First-principles data

Within DFT-r2SCAN, RuTiH3 [Cmcm, orthorhombic] (element: Ti) is found to have a mean screening shift of Ti 2p3/2 of -0.19 eV.